Calculated properties

Ga4SiO8 [C2/m], at 1.5 GPa by mBJ → me* 0.39 m0
Cu3NbS2O2 [Cmm2] by DFT (PBEsol) → me* 0.43 m0
tin nitride [I-43d] by DFT-LDA → me* 0.08 m0
InGa5N6 [P31m], +2% biaxial strain in the (10-10) plane by DFT (PBEsol) → me* 0.12 m0
ordered W0.25Mo0.75S2 [Pmm2], +1% biaxial strain in the (010) plane by GFN1-xTB (tight binding) (remark: doubtful: it relaxed to a cell whose proportions differ from the given one's by over 8%) → me* 0.80 m0
ordered Mg0.5Cd0.5Se0.25Te0.75 [C2] by DFT (PBEsol) → me* 0.13 m0
ordered W0.75Mo0.25O3 [Amm2], +2.4% uniaxial strain along [010] by DFT (PBE) (remark: doubtful) → me* 0.24 m0
Zr2Si2SO7 [Cm] by DFT (r2SCAN) (remark: doubtful) → me* 1.82 m0
strontium nickel molybdate [I4/m], +1% uniaxial strain along [100] by DFT (PBEsol) (remark: doubtful) → me* 0.65 m0
AgBiO2 [R-3m], +1.5% biaxial strain in the (0001) plane, other dimensions held by DFT (PBE) → me* 0.46 m0
SnSi2O6 [C2], at 4 GPa by DFT-LDA → me* 0.50 m0
perovskite barium zirconium sulfide by DFT (PBE) → me* 0.28 m0